Computed values

formula	symmetry	functional	remark	result
FeAl3Si2	I4cm	r2SCAN	-	line resistivity at 8 nm linewidth and 300 K (square cross-section, r2SCAN) 71.8 μΩ cm
orthorhombic Sr2Ge	Pnma	G₀W₀@r2SCAN	-	computed minimum direct G0W0 band gap without excitonic effects 0.92 eV
Ti3Ge	I-4	r2SCAN	-	bulk modulus B_0 127 GPa
Nd3Ni2Sn7	Cmmm	Meep, on r2SCAN	-	extinction ratio of the wire-grid polariser at a wavelength of 193 nm 14.0 dB; WGP transmittance at 193 nm 30 %
La2GeSi2	Cmcm	r2SCAN+rVV10	the magnetic order is undecided	magnetic moment 0.08 μB per atom
Ca2Hf7O16	R-3	r2SCAN	-	highest Γ-point phonon frequency without LO–TO splitting 799 cm⁻¹; dS/dΩ of the strongest Raman line within 120–400 cm⁻¹ 48.1 10⁻⁹ per cm and steradian; integrated intensity of the strongest Raman peak between 120 and 400 cm⁻¹ relative to the whole spectrum 14 %; Raman efficiency summed over all non-longitudinal modes between 120 and 400 cm⁻¹ 240.7 10⁻⁹ per cm and steradian
Ga2Ge2O7	P21/c	r2SCAN	-	density 5.02 g/cm^3; ΔE vs. competing phases 56 meV per atom; E_coh 4.91 eV per atom
(31-1) PbNd2Si2Se8 surface	C2/c	r2SCAN+rVV10	perhaps lowered by a distortion	surface energy γ 0.40 J/m^2